Q: What does PBEsol ΔSCF on HSE06 geometries give for a Si atom (bonded to 1 H at 1.48 Å, 1 O at 1.77 Å and 2 Si at 2.29 to 2.30 Å; bonded to the added H; 1.0 Å into the Si from the interface) at interstitial H (charge +1; 0.1 Å into the amorphous SiO2 from the interface) in a stack of SiO₂ layer on the (110) surface of silicon (remark: atoms' shifts narrowly missed their lab check; one small model of the interface; the frozen core made Si's shifts 12% too large in test molecules)?
A: The Si 2p core-level binding-energy shift ΔEB from the average peak position inside the pristine silicon is 1.39 eV, the initial-state contribution to the Si 2p core-level shift relative to the mean line position inside the defect-free Si is 0.93 eV and the final-state relaxation part of the Si 2p chemical shift vs. the average line inside defect-free silicon is 0.46 eV.